We ran hybrid DFT (HSE06) on BaOs₄Sb₁₂ skutterudite (r2SCAN structure) and found that its Sharvin conductance per unit area through the (001) plane is 0.186 ×10¹⁵ S/m², its Sharvin conductance per unit area through the (110) plane is 0.195 ×10¹⁵ S/m² and its Sharvin conductance per unit area through the (111) plane is 0.197 ×10¹⁵ S/m².
We ran DFT (r2SCAN) on TaOsTe4 (Pmn21) (r2SCAN structure, axes a < b < c) (remark: without dispersion, so weakly bound layers or chains may lie too far apart) and found that its Sharvin conductance per unit area through the (111) plane is 0.178 ×10¹⁵ S/m².
When Cu3AsSe4 (I-42m) (r2SCAN structure) is calculated with LAK, the Sharvin conductance per unit area through the (001) plane is 0.101 ×10¹⁵ S/m², the Sharvin conductance per unit area through the (100) plane is 0.111 ×10¹⁵ S/m², the Sharvin conductance per unit area through the (110) plane is 0.113 ×10¹⁵ S/m², the Sharvin conductance per unit area through the (101) plane is 0.109 ×10¹⁵ S/m² and the Sharvin conductance per unit area through the (111) plane is 0.111 ×10¹⁵ S/m².
We ran r2SCAN+SOC on As₂Cu₄K (R-3m, #166) (r2SCAN structure) and found that its Sharvin conductance per unit area through the (0001) plane is 0.0296 ×10¹⁵ S/m², its Sharvin conductance per unit area through the (10-10) plane is 0.462 ×10¹⁵ S/m², its Sharvin conductance per unit area through the (11-20) plane is 0.438 ×10¹⁵ S/m² and its Sharvin conductance per unit area through the (10-11) plane is 0.458 ×10¹⁵ S/m².
We ran r2SCAN+SOC on NiPd₂Te₂ (Ibam, #72) (r2SCAN structure, axes c < a < b) and found that its Sharvin conductance per unit area through the (001) plane is 0.386 ×10¹⁵ S/m², its Sharvin conductance per unit area through the (100) plane is 0.387 ×10¹⁵ S/m², its Sharvin conductance per unit area through the (010) plane is 0.400 ×10¹⁵ S/m², its Sharvin conductance per unit area through the (110) plane is 0.407 ×10¹⁵ S/m², its Sharvin conductance per unit area through the (101) plane is 0.388 ×10¹⁵ S/m² and its Sharvin conductance per unit area through the (011) plane is 0.395 ×10¹⁵ S/m².
When paolovite (Pd₂Sn) (r2SCAN structure, axes b < a < c) is calculated with hybrid DFT (HSE06), the Sharvin conductance per unit area through the (001) plane is 0.454 ×10¹⁵ S/m², the Sharvin conductance per unit area through the (100) plane is 0.537 ×10¹⁵ S/m², the Sharvin conductance per unit area through the (010) plane is 0.569 ×10¹⁵ S/m², the Sharvin conductance per unit area through the (110) plane is 0.569 ×10¹⁵ S/m², the Sharvin conductance per unit area through the (101) plane is 0.499 ×10¹⁵ S/m² and the Sharvin conductance per unit area through the (011) plane is 0.544 ×10¹⁵ S/m².
When La3Pd5Si (Imma) (r2SCAN structure, axes a < c < b) is calculated with DFT (r2SCAN), the Sharvin conductance per unit area through the (111) plane is 0.249 ×10¹⁵ S/m².
When Al₂Au₃Sr (Pnma, #62) (r2SCAN structure, axes b < c < a) is calculated with DFT-PBEsol, the Sharvin conductance per unit area through the (111) plane is 0.361 ×10¹⁵ S/m².
We ran r2SCAN+SOC on marcasite-type cobalt diantimonide (r2SCAN structure, axes c < a < b) and found that its Sharvin conductance per unit area through the (001) plane is 0.440 ×10¹⁵ S/m², its Sharvin conductance per unit area through the (100) plane is 0.178 ×10¹⁵ S/m², its Sharvin conductance per unit area through the (010) plane is 0.185 ×10¹⁵ S/m², its Sharvin conductance per unit area through the (110) plane is 0.184 ×10¹⁵ S/m², its Sharvin conductance per unit area through the (101) plane is 0.389 ×10¹⁵ S/m² and its Sharvin conductance per unit area through the (011) plane is 0.393 ×10¹⁵ S/m².
When GaPd₂ (Pnma, #62) (r2SCAN structure, axes b < a < c) is calculated with DFT (r2SCAN), the Sharvin conductance per unit area through the (001) plane is 0.639 ×10¹⁵ S/m², the Sharvin conductance per unit area through the (100) plane is 0.429 ×10¹⁵ S/m², the Sharvin conductance per unit area through the (010) plane is 0.609 ×10¹⁵ S/m², the Sharvin conductance per unit area through the (110) plane is 0.557 ×10¹⁵ S/m², the Sharvin conductance per unit area through the (101) plane is 0.513 ×10¹⁵ S/m² and the Sharvin conductance per unit area through the (011) plane is 0.645 ×10¹⁵ S/m².
When MoPt₂Si₃ (Pmc2₁, #26) (r2SCAN structure, axes a < c < b) is calculated with DFT-PBEsol, the Sharvin conductance per unit area through the (111) plane is 0.343 ×10¹⁵ S/m².
When Ga₁₀La₂Ni (I4/mmm, #139) (r2SCAN structure) is calculated with hybrid DFT (HSE06), the Sharvin conductance per unit area through the (001) plane is 0.144 ×10¹⁵ S/m², the Sharvin conductance per unit area through the (100) plane is 0.319 ×10¹⁵ S/m², the Sharvin conductance per unit area through the (110) plane is 0.302 ×10¹⁵ S/m², the Sharvin conductance per unit area through the (101) plane is 0.317 ×10¹⁵ S/m² and the Sharvin conductance per unit area through the (111) plane is 0.301 ×10¹⁵ S/m².